First-principles data

With r²SCAN+rVV10, we obtain for a vacuum-separated ZrO2 (111) slab containing 6 cation planes and constructed from the non-centrosymmetric orthorhombic structure (space group Pca2_1) (polar axis c, with 1 × (OH⁻ added on the positive face and H⁺ added on the negative face), doped with 1 La for Zr and 1 interstitial H per 46 Å² cell, dopants in the middle layers) (remark: not checked against measurements) a mean effective coordination number of La of 7.1, a mean bond length of La of 2.400 Å, a mean Bader charge of La of 2.16 e, a shortest distance from La to H of 3.87 Å and a mean change in the bond vectors far from the dopants of 0.02 Å.